{"compound": "tetragonal Rh2ZnAl", "space_group": "No. 123", "method": "PBEsol", "calculated E_g [eV]": 0.00}
{"compound": "monoclinic Cd4Al2AsPN8", "space_group": "No. 6", "method": "mBJ", "electron band mass [m₀]": 0.30}